- HfO2(-111) (monoclinic, clean surface), surface O atom (bonded to 2 Hf, and to Mo of the adsorbate; 0.2 Å above the adsorbate-free surface's top heavy atom) beside the adsorbed product of the step MoO2Cl2 → MoO2Cl* + Cl*, coverage 0.76 × 10¹⁴ cm⁻²: PBEsol ΔSCF on r2SCAN+rVV10 geometries (remark: its lab check passed, but had no case like this; the product may have lower forms) O 1s core ionization energy (relative to the vacuum level of the surface with no adsorbate, calibrated using one experimental peak) 536.58 eV, O 1s core-level shift with respect to the substrate line 0.93 eV
- (101) surface of α-cristobalite SiO2 with a single-silanol density of 4.9 nm⁻², surface O atom (bonded to Si, and to Ta of the adsorbate; 0.1 Å above the adsorbate-free surface's top heavy atom) beside the adsorbed product of the step O-H* + Ta(NMe2)5 → O-Ta(NMe2)4* + HNMe2, coverage 0.61 × 10¹⁴ cm⁻²: r2SCAN ΔSCF on r2SCAN+rVV10 geometries (remark: its lab check passed, but had no case like this; the product may have lower forms) O 1s core ionization energy (relative to the vacuum level of the surface with no adsorbate, calibrated using one experimental peak) 536.01 eV, O 1s core-level shift with respect to the substrate line -1.96 eV, initial-state term of ΔE_B(O 1s) relative to the substrate line -1.12 eV, final-state (screening) contribution to the O 1s binding energy shift from the substrate line -0.84 eV